Ba2GeTe5 (Cm) / HSE06 / DOS within ~0.4 eV of EF 0.087 states/eV per atom
Ca3Ge3Pt2 (P21/m), neutral Pt_i defect, 32-atom simulation cell / HSE06 / DOS within ~0.4 eV of EF 0.382 states/eV per atom
CoMoNi2 (I4/mmm), neutral H_i defect, 36-atom simulation cell / r2SCAN+rVV10 / DOS within ~0.4 eV of EF 0.981 states/eV per atom
In3PbPd2 (Fmm2) / r2SCAN / DOS within ~0.4 eV of EF 0.399 states/eV per atom / G_Hill 26.68 GPa / Young's modulus (Voigt–Reuss–Hill average) 72.36 GPa / enthalpy of mixing ΔH_mix from the I4/mcm end members PdIn2 and PdPb2 7.851 meV per atom / ν (Hill average) 0.356 / longitudinal sound velocity vl (polycrystalline) 3.455 km s⁻¹
C2CuSbSc4 (P-6m2), As_Sb defect, substituted fraction x = 1/4 / PBEsol / DOS within ~0.4 eV of EF 0.505 states/eV per atom
B4Co4La (P42/n) / mBEEF / DOS within ~0.4 eV of EF 0.498 states/eV per atom
GaGe2MgSr (I-4m2), neutral Mg_Ga defect, 25-atom simulation cell / r2SCAN / DOS within ~0.4 eV of EF 0.340 states/eV per atom
As2Mo9Nb3S6Se16 (Cm), dopants far apart / OFR2 / DOS within ~0.4 eV of EF 0.450 states/eV per atom